Simulation summary

Q: What does DFT-r2SCAN give for an O vacancy in amorphous In-Ga-Zn oxide (In:Ga:Zn = 3:1:1) (mean over O sites bonded to 1 In + 3 Zn) (remark: a learned potential made the glass; not checked against measurements)?
A: The site energy relative to the O-site mean in charge state +2 is -0.08 eV.